Simulation summary

## amorphous In-Zn-O with In:Zn = 5:1, In atom (bonded to 5 O and 1 H; to 5 O without the defect; 1.99 Å from the defect) at interstitial H (charge -1; as H on metal; nearest metals In at 1.9 Å, In at 2.0 Å, Zn at 2.7 Å, In at 3.2 Å and In at 3.4 Å)
LAK on r2SCAN geometries results
remark: such values missed their lab check, which had only other elements; a learned potential made the glass; usually not the lowest form at this charge
quadrupole coupling constant C_Q of ¹¹⁵In: 181 MHz

## amorphous In-Zn-O with In:Zn = 2:1, In atom (bonded to 5 O; 2.55 Å from the defect) at interstitial H (charge -1; as a hydroxyl; nearest metals In at 2.4 Å, In at 2.5 Å, Zn at 2.6 Å, In at 2.7 Å and In at 2.8 Å)
LAK on r2SCAN geometries results
remark: such values missed their lab check, which had only other elements; a learned potential made the glass; it may ionize in a larger cell; metals trap two of the electrons, and in HSE06 such forms are almost never as stable as charge +1; includes a lasting rearrangement of the glass
quadrupole coupling constant C_Q of ¹¹⁵In: 97 MHz

## amorphous multicomponent oxide with In, Ga and Zn cations in a mole ratio of 1:3:2, In atom (with a share of the trapped electrons; neighbours O at 2.06, 2.24 and 2.30 Å; nearest metal In at 2.91 Å; 1.34 Å from the defect) at an O vacancy (charge 0; the missing O was bonded to 2 In and 1 Ga; nearest metals In at 1.3 Å, In at 1.8 Å, Ga at 2.9 Å, Zn at 3.3 Å and Zn at 3.5 Å)
r2SCAN results
remark: such values missed their lab check, which had only other elements; a learned potential made the glass
quadrupole coupling constant C_Q of ¹¹⁵In: -412 MHz
quadrupolar asymmetry: 0.29

## amorphous In-Ga-O with In:Ga = 1:1, In atom (bonded to 6 O at 2.11 to 2.28 Å), defect-free, melt-quenched sample 7
r2SCAN results
remark: such values missed their lab check, which had only other elements; a learned potential made the glass
quadrupole coupling constant C_Q of ¹¹⁵In: 112 MHz
quadrupolar asymmetry: 0.35

## amorphous multicomponent oxide with In, Ga and Zn cations in a mole ratio of 1:1:2, In atom (bonded to 5 O; to 6 O without the defect; 2.77 Å from the defect) at an O vacancy (charge +2; the missing O was bonded to 2 In, 1 Ga and 1 Zn; nearest metals In at 2.3 Å, Zn at 2.5 Å, Ga at 2.8 Å, In at 2.8 Å and Ga at 3.0 Å)
HSE06 on r2SCAN geometries results
remark: such values missed their lab check, which had only other elements; a learned potential made the glass
quadrupole coupling constant C_Q of ¹¹⁵In: 388 MHz

## amorphous In2O3, In atom (bonded to 5 O; 3.20 Å from the defect) at an O vacancy (charge +2; the missing O was bonded to 3 In; nearest metals In at 2.2 Å, In at 2.3 Å, In at 2.4 Å, In at 3.1 Å and In at 3.2 Å)
r2SCAN results
remark: such values missed their lab check, which had only other elements; a learned potential made the glass
quadrupole coupling constant C_Q of ¹¹⁵In: -288 MHz
quadrupolar asymmetry: 0.41

## amorphous In-Ga-O with In:Ga = 2:1, In atom (bonded to 5 O; 3.63 Å from the defect) at an O vacancy holding two H (charge +2; as one H on metal and a hydroxyl; the missing O was bonded to 1 In and 2 Ga; nearest metals Ga at 2.0 Å, Ga at 2.1 Å, In at 2.4 Å, In at 3.0 Å and Ga at 3.7 Å)
LAK on r2SCAN geometries results
remark: such values missed their lab check, which had only other elements; a learned potential made the glass
quadrupole coupling constant C_Q of ¹¹⁵In: -164 MHz

## amorphous multicomponent oxide with In, Ga and Zn cations in a mole ratio of 3:1:1, In atom (bonded to 5 O at 2.07 to 2.20 Å), defect-free, melt-quenched sample 6
HSE06 on r2SCAN geometries results
remark: such values missed their lab check, which had only other elements; a learned potential made the glass
quadrupole coupling constant C_Q of ¹¹⁵In: 233 MHz

## amorphous In-Zn oxide (In:Zn = 1:3), In atom (bonded to 5 O at 2.07 to 2.26 Å), defect-free, quenched sample 7
r2SCAN results
remark: such values missed their lab check, which had only other elements; a learned potential made the glass
quadrupole coupling constant C_Q of ¹¹⁵In: -198 MHz
quadrupolar asymmetry: 0.29

## amorphous In-Ga-O with In:Ga = 3:1, In atom (bonded to 5 O at 2.05 to 2.26 Å), defect-free, melt-quenched sample 8
r2SCAN results
remark: such values missed their lab check, which had only other elements; a learned potential made the glass
quadrupole coupling constant C_Q of ¹¹⁵In: -115 MHz
quadrupolar asymmetry: 0.18

## amorphous multicomponent oxide with In, Ga and Zn cations in a mole ratio of 10:1:1, In atom (bonded to 5 O; 2.87 Å from the defect) at an O vacancy (charge 0; the missing O was bonded to 3 In and 1 Zn; nearest metals In at 2.1 Å, In at 2.1 Å, Zn at 2.6 Å, In at 2.9 Å and Zn at 3.7 Å)
r2SCAN results
remark: such values missed their lab check, which had only other elements; a learned potential made the glass
quadrupole coupling constant C_Q of ¹¹⁵In: -362 MHz
quadrupolar asymmetry: 0.53

## amorphous multicomponent oxide with In, Ga and Zn cations in a mole ratio of 5:1:6, In atom (bonded to 5 O; 3.45 Å from the defect) at an O vacancy (charge 0; the missing O was bonded to 3 In; nearest metals In at 1.5 Å, In at 2.2 Å, In at 2.6 Å, In at 3.5 Å and Zn at 3.5 Å)
r2SCAN results
remark: such values missed their lab check, which had only other elements; a learned potential made the glass; includes a lasting rearrangement of the glass
quadrupole coupling constant C_Q of ¹¹⁵In: -118 MHz
quadrupolar asymmetry: 0.52

## amorphous In-Ga-O with In:Ga = 1:2, In atom (bonded to 5 O; 2.54 Å from the defect) at an O vacancy holding two H (charge +2; as one H on metal and a hydroxyl; the missing O was bonded to 2 Ga; nearest metals Ga at 1.8 Å, Ga at 2.0 Å, Ga at 2.7 Å, In at 3.3 Å and In at 3.5 Å)
r2SCAN results
remark: such values missed their lab check, which had only other elements; a learned potential made the glass
quadrupole coupling constant C_Q of ¹¹⁵In: 301 MHz
quadrupolar asymmetry: 0.41

## amorphous In-Ga-Zn oxide (In:Ga:Zn = 3:2:1), In atom (bonded to 5 O at 2.05 to 2.27 Å), defect-free, quenched sample 4
HSE06 on r2SCAN geometries results
remark: such values missed their lab check, which had only other elements; a learned potential made the glass
quadrupole coupling constant C_Q of ¹¹⁵In: 159 MHz

## amorphous In-Ga-Zn oxide (In:Ga:Zn = 5:1:3), In atom (with a share of the trapped electrons; neighbours O at 2.16, 2.20, 2.28 and 2.30 Å; nearest metal Zn at 2.80 Å; 1.94 Å from the defect) at an O vacancy (charge 0; the missing O was bonded to 2 In and 2 Zn; nearest metals Zn at 1.5 Å, In at 1.9 Å, In at 2.0 Å, Zn at 2.9 Å and Zn at 3.5 Å)
LAK on r2SCAN geometries results
remark: such values missed their lab check, which had only other elements; a learned potential made the glass; the structure isn't a minimum in HSE06
quadrupole coupling constant C_Q of ¹¹⁵In: -217 MHz
quadrupolar asymmetry: 0.58

## amorphous In-Ga-Zn oxide (In:Ga:Zn = 4:1:1), In atom (with a share of the trapped electrons; neighbours O at 2.17, 2.18, 2.20 and 2.26 Å; H at 2.12 Å; nearest metal In at 2.69 Å; 1.79 Å from the defect) at an O vacancy holding one H (charge -1; as H on metal; the missing O was bonded to 4 In; nearest metals In at 1.8 Å, In at 2.1 Å, In at 2.5 Å, In at 2.5 Å and Ga at 3.4 Å)
r2SCAN results
remark: such values missed their lab check, which had only other elements; a learned potential made the glass; it may ionize in a larger cell; metals trap two of the electrons, and in HSE06 such forms are almost never as stable as charge +1
quadrupole coupling constant C_Q of ¹¹⁵In: -188 MHz
quadrupolar asymmetry: 0.15